We ran HSE06 on defect chalcopyrite Al<sub>2</sub>CdTe<sub>4</sub> (space group I-4, No. 82) and found that its computed lowest direct band-gap energy E<sub>dir</sub> is 2.527 eV.

We ran N12 on CaAg4Zn2 (space group I4/mmm) and found that its average DOS within approximately ±0.2 eV of the Fermi level is 0.360 states/eV per atom.

When Cu<sub>2</sub>SnTe<sub>3</sub> (space group Imm2, No. 44) (external pressure of 6 GPa) is calculated with LDA, the average DOS within approximately ±0.2 eV of the Fermi level is 0.105 states/eV per atom.

When Hf4IrAu (space group P4/mmm) is calculated with BLYP, the average DOS within approximately ±0.4 eV of the Fermi level is 0.591 states/eV per atom.

When As<sub>2</sub>B<sub>5</sub>Bi<sub>2</sub>Sb (space group R3m, No. 160) (biaxially strained by +2% in the (0001) plane, cell otherwise fixed) is calculated with PBEsol, the strain energy per atom is 10.89 meV/atom and the average in-plane stress (σ<sub>xx</sub> + σ<sub>yy</sub>)/2 (tensile > 0) is 4.889 GPa.

We ran PET-MAD-S 1.6+D3(BJ) (machine-learned potential) on AgAuSe<sub>4</sub>SiZn (space group I-4, No. 82) and found that its lowest zone-centre optic mode frequency (negative when imaginary) is -35.81 cm^-1.

When Cd<sub>5</sub>STe<sub>5</sub>Zn (space group P3m1, No. 156) is calculated with PBEsol (remark: doubtful: the gap is so narrow that the bands may be inverted), the directionally averaged hole effective mass (harmonic mean) is 0.149 m_e.

We ran SG4 on KTe (space group Pbam) (on the lattice of RbTe) (remark: doubtful) and found that its one-third of the trace of the high-frequency dielectric tensor is 6.954 and its zero-frequency electronic refractive index (directional average) is 2.637.

When BC<sub>3</sub>Nb<sub>3</sub>Ta (space group Cm, No. 8) is calculated with HSE06 (remark: doubtful: the cell and its end members may not have kept one structure), the formation energy referenced to the Cm phases of TaNb<sub>3</sub>B<sub>4</sub> and TaNb<sub>3</sub>C<sub>4</sub> is 513.7 meV/atom.

When lanthanum oxyselenide (space group P-3m1, No. 164) (external pressure of 0.5 GPa) is calculated with HSE06, the computed electronic band gap is 3.39 eV.

When AuLi<sub>2</sub>NaO (space group P4/mmm, No. 123) is calculated with vdW-DF3-opt2 (remark: doubtful), the lowest zone-centre optic mode frequency (negative when imaginary) is 57.54 cm^-1.

We ran SevenNet-l3i5 (machine-learned potential) on O<sub>6</sub>PbRuSc<sub>2</sub> (space group R3, No. 146) (biaxially strained by +2% in the (0001) plane, cell otherwise fixed) and found that its lowest zone-centre optic mode frequency (negative when imaginary) is 76.07 cm^-1.

When B2 cobalt monosilicide (biaxially strained by -2.25% in the (001) plane) is calculated with HSE06, the net magnetic moment μ is 0.48 Bohr magnetons per atom.

When AlBaGaTe<sub>4</sub> (space group P4/nbm, No. 125) is calculated with PBEsol (remark: doubtful), the low-frequency dielectric constant is 11.9.

When Bi<sub>2</sub>S<sub>4</sub>Sr<sub>3</sub>Te<sub>2</sub> (space group R-3m, No. 166) is calculated with r²SCAN+D4 (remark: doubtful: it includes the strain energy of another functional's geometry), the formation energy from the elements is -1.52 eV per atom.

We ran PBEsol on NiPtSi<sub>4</sub> (space group R-3m, No. 166) and found that its compression modulus is 161 GPa.